First-principles data

- WMoSi2C4 (space group P3m1), neutral C vacancy (next to 3 Mo and 1 Si), 32-atom cell: GGA-PBEsol average outward movement of the atoms coordinating the defect site -0.004 Å, maximum host-atom displacement 0.079 Å
- LuYAl2O6 (space group Imm2, no. 44), neutral Lu-site vacancy (VLu), 40-atom supercell: GGA-PBE average outward movement of the atoms coordinating the defect site 0.177 Å, maximum host-atom displacement 0.178 Å